Calculated properties

compound & case & theory & remark & result \\
\hline
low-density SiO$_{2}$ glass & one He atom, single-cell bottleneck in a ring containing 9 silicon and 9 oxygen atoms, center-to-nearest-atom distance 2.86 Å in the pristine glass, closest approach 2.88 Å between He and O & r2SCAN on r2SCAN+rVV10 geometries & not checked against measurements; the glass is a bond-switching model & energy barrier for permeation from the gas phase to the highest saddle point on the most favourable path through the glass 0.02 eV; migration barrier from the lowest-energy site to the highest saddle point on the most favorable path through the glass 0.02 eV \\
hydrogenated silicon nitride glass (SiN:H, H atomic fraction 20%) represented by Si$_{44}$N$_{62}$H$_{26}$ & one H2 molecule, bottleneck aperture in one simulation box, ringed by 6 Si and 6 N atoms, centered 1.23 Å from the closest atom of the empty glass, 1.65 Å H-to-H closest contact & rev-vdW-DF2 on r2SCAN+rVV10 geometries & not checked against measurements; the glass is a bond-switching model & energy barrier for permeation from the gas phase to the highest saddle point on the most favourable path through the glass 1.58 eV; migration barrier from the lowest-energy site to the highest saddle point on the most favorable path through the glass 1.76 eV \\
amorphous Si-O-C network in which 9% of the atoms are C and none are H (model stoichiometry Si$_{42}$C$_{10}$O$_{64}$) & one He atom, at one supercell's bottleneck, ringed by 10 Si, 1 C and 9 O atoms and centred 2.34 Å from the nearest atom of the empty host, with a closest He–O contact of 2.38 Å & PBE0-D3(BJ) on r2SCAN+rVV10 geometries & not checked against measurements; the glass is a bond-switching model & energy barrier for permeation from the gas phase to the highest saddle point on the most favourable path through the glass 0.10 eV; migration barrier from the lowest-energy site to the highest saddle point on the most favorable path through the glass 0.15 eV \\
hydrogenated amorphous silicon carbide (SiC:H) with 42% H (modelled as Si40C44H60) & one triplet O2 molecule, at one cell's bottleneck, centred 1.46 Å from the nearest atom of the undisturbed glass, closest contact O to H 2.11 Å & r2SCAN on r2SCAN+rVV10 geometries & not checked against measurements; the glass is a bond-switching model; the search can miss sites where the gas takes an electron or reacts; the gas is partly an ion, which semilocal DFT favours; another electronic state may be lower & energy barrier for permeation from the gas phase to the highest saddle point on the most favourable path through the glass 1.79 eV; migration barrier from the lowest-energy site to the highest saddle point on the most favorable path through the glass 1.43 eV \\
vitreous Ga$_{2}$O$_{3}$ & one He atom & r2SCAN on r2SCAN+rVV10 geometries & not checked against measurements; a learned potential made the glass & median E$_{a}$ for permeation (highest transition state on the easiest route through the glass vs. the free gas, n = 5 cells) 1.46 eV; 5-cell median of the bottleneck energy on the easiest diffusion path through the glass, relative to the most stable site 1.32 eV \\
hydrogenated amorphous SiCN with 39 atomic percent hydrogen (simulated as Si$_{36}$N$_{22}$C$_{28}$H$_{54}$) & one CH4 molecule, in the limiting constriction of one cell, whose centre lies 2.11 Å from the nearest atom of the undistorted network, shortest contact 1.95 Å for H···H & rev-vdW-DF2 on r2SCAN+rVV10 geometries & not checked against measurements; the glass is a bond-switching model & energy barrier for permeation from the gas phase to the highest saddle point on the most favourable path through the glass 0.25 eV; migration barrier from the lowest-energy site to the highest saddle point on the most favorable path through the glass 0.58 eV \\
amorphous SiOCN with 11 at.% H (Si$_{40}$O$_{40}$N$_{18}$C$_{10}$H$_{14}$ model) & one Kr atom, migration bottleneck in a single cell, within a ring of 11 Si, 2 C, 2 N and 7 O, nearest atom of the unperturbed glass 2.29 Å from the center, Kr–H the shortest contact at 2.47 Å & PBE0-D3(BJ) on r2SCAN+rVV10 geometries & not checked against measurements; the glass is a bond-switching model & energy barrier for permeation from the gas phase to the highest saddle point on the most favourable path through the glass 0.51 eV; migration barrier from the lowest-energy site to the highest saddle point on the most favorable path through the glass 0.85 eV \\
amorphous Ta2O5 & one Ar atom, at one cell's bottleneck, in a ring of 5 Ta and 5 O atoms, centred 0.56 Å from the nearest atom of the undisturbed glass, closest contact Ar to O 2.55 Å & PBE0-D3(BJ) on r2SCAN+rVV10 geometries & not checked against measurements; a learned potential made the glass; bonds of the glass change & energy barrier for permeation from the gas phase to the highest saddle point on the most favourable path through the glass 3.21 eV; migration barrier from the lowest-energy site to the highest saddle point on the most favorable path through the glass 2.85 eV \\
amorphous SiBCN with 8% H (modelled as Si28B24N54C8H10) & one Ne atom, at one cell's bottleneck, in a ring of 4 Si, 3 B and 7 N atoms, centred 1.85 Å from the nearest atom of the undisturbed glass, closest contact Ne to N 2.25 Å & PBE0-D3(BJ) on r2SCAN+rVV10 geometries & not checked against measurements; the glass is a bond-switching model & energy barrier for permeation from the gas phase to the highest saddle point on the most favourable path through the glass 1.77 eV; migration barrier from the lowest-energy site to the highest saddle point on the most favorable path through the glass 1.84 eV \\
7 at.% F-doped silica glass (SiOF) modeled as Si$_{36}$F$_{8}$O$_{68}$ & one Cl2 molecule, single-cell bottleneck in a ring containing 9 silicon and 9 oxygen atoms, center-to-nearest-atom distance 2.36 Å in the pristine glass, closest approach 2.72 Å between Cl and O & r2SCAN on r2SCAN+rVV10 geometries & not checked against measurements; the glass is a bond-switching model & energy barrier for permeation from the gas phase to the highest saddle point on the most favourable path through the glass 1.38 eV; migration barrier from the lowest-energy site to the highest saddle point on the most favorable path through the glass 1.43 eV \\
vitreous Nb$_{2}$O$_{5}$ & one Ne atom, single-cell bottleneck in a ring containing 7 niobium and 7 oxygen atoms, center-to-nearest-atom distance 1.89 Å in the pristine glass, closest approach 2.26 Å between Ne and O & PBE0-D3(BJ) on r2SCAN+rVV10 geometries & not checked against measurements; a learned potential made the glass & energy barrier for permeation from the gas phase to the highest saddle point on the most favourable path through the glass 1.31 eV; migration barrier from the lowest-energy site to the highest saddle point on the most favorable path through the glass 1.35 eV \\
vitreous ZrO$_{2}$ & one Kr atom, single-cell bottleneck in a ring containing 5 zirconium and 5 oxygen atoms, center-to-nearest-atom distance 1.79 Å in the pristine glass, closest approach 2.52 Å between Kr and O & r2SCAN+rVV10 & not checked against measurements; a learned potential made the glass; bonds of the glass change; a lower path may be missing & energy barrier for permeation from the gas phase to the highest saddle point on the most favourable path through the glass 5.56 eV; migration barrier from the lowest-energy site to the highest saddle point on the most favorable path through the glass 3.79 eV; ZPVE contribution to the permeation energy barrier 0.02 eV \\